DFT results

Q: What does derived from HSE06 and from a hydrogen-like model (on r2SCAN's band mass) give for Be on B's site in AgBSe2 (I-42d)?
A: The ΔE between dopant acceptor level E_A and nearest band edge is 0.06 eV.

Q: What does derived from HSE06, and from the study of a defect (r2SCAN+rVV10, against HSE06's band edges, with one trapped carrier's self-interaction removed) give for K on Ra's site in Ra3Sn2S7 (P21/c)?
A: The ΔE between dopant acceptor level E_A and nearest band edge is 0.76 eV.

Q: What does derived from HSE06, and from the study of a defect (r2SCAN, against HSE06's band edges, with one trapped carrier's self-interaction removed) give for Li on Mg's site in rock-salt MgS (Fm-3m)?
A: The ΔE between dopant acceptor level E_A and nearest band edge is 0.38 eV.

Q: What does derived from HSE06 and from a hydrogen-like model (on r2SCAN+rVV10's band mass) give for Zr replacing Nb (Zr_Nb) in I4NbOTl (C2, #5)?
A: The ΔE between dopant acceptor level E_A and nearest band edge is 0.03 eV.

Task: estimate the derived from HSE06 and from a hydrogen-like model (on r2SCAN's band mass) result for Li replacing Zn (Li_Zn) in GeP4SiZn2 (I-4, #82).
Answer: ΔE between dopant acceptor level E_A and nearest band edge 0.04 eV

Q: What does derived from HSE06 and from a hydrogen-like model (on r2SCAN+rVV10's band mass) give for Al replacing Ti (Al_Ti) in titanium nitride fluoride (Pmmn, #59)?
A: The ΔE between dopant acceptor level E_A and nearest band edge is 0.00 eV.

Task: estimate the derived from HSE06, and from the study of a defect (r2SCAN, against HSE06's band edges) result for Sc on Zr's site in monoclinic ZrO2 (P21/c).
Answer: ΔE between dopant acceptor level E_A and nearest band edge 0.88 eV

Q: What does derived from HSE06, and from the study of a defect (r2SCAN, against HSE06's band edges, with one trapped carrier's self-interaction removed) give for Al replacing Ti (Al_Ti) in titanium tin oxide (Ti7Sn3O20) (Cmmm, #65)?
A: The ΔE between dopant acceptor level E_A and nearest band edge is 0.36 eV.

Task: estimate the derived from HSE06, and from the study of a defect (r2SCAN, against HSE06's band edges, with one trapped carrier's self-interaction removed) result for Ca replacing Y (Ca_Y) in CaFe2O4-type strontium yttrate.
Answer: ΔE between dopant acceptor level E_A and nearest band edge 0.97 eV

Task: estimate the derived from HSE06, and from the study of a defect (r2SCAN, against HSE06's band edges, with one trapped carrier's self-interaction removed) result for Nb replacing Mo (Nb_Mo) in orthorhombic aluminium molybdate.
Answer: ΔE between dopant acceptor level E_A and nearest band edge 1.89 eV

Task: estimate the derived from HSE06, and from the study of a defect (r2SCAN, against HSE06's band edges, with one trapped carrier's self-interaction removed) result for Sc replacing Zr (Sc_Zr) in zirconium tin oxide (ZrSnO4) (Cmmm, #65).
Answer: ΔE between dopant acceptor level E_A and nearest band edge 0.64 eV

Task: estimate the derived from HSE06, and from the study of a defect (r2SCAN, against HSE06's band edges, with one trapped carrier's self-interaction removed) result for Li replacing Zn (Li_Zn) in 15R-zinc(II) sulfide.
Answer: ΔE between dopant acceptor level E_A and nearest band edge 0.44 eV

Task: estimate the derived from HSE06 and from a hydrogen-like model (on r2SCAN+rVV10's band mass) result for Ca on Dy's site in TlDyS2 (R-3m) (remark: 4f levels left out).
Answer: ΔE between dopant acceptor level E_A and nearest band edge 0.01 eV